According to B2GP-PLYP-D3(BJ)//ωB97X-D3(BJ), the gas-phase dissociative ionization e⁻ + CH2tBu → Me2C=CH2 + CH3⁺ + 2 e⁻ (parent molecule: neopentyl radical) (remark: not checked against measurements) has a thermochemical threshold at 0 K of 10.56 eV.
According to B2GP-PLYP-D3(BJ)//ωB97X-D3(BJ), the gas-phase dissociative ionization e⁻ + CdF → Cd + F⁺ + 2 e⁻ (remark: not checked against measurements) has a thermochemical threshold at 0 K of 19.83 eV.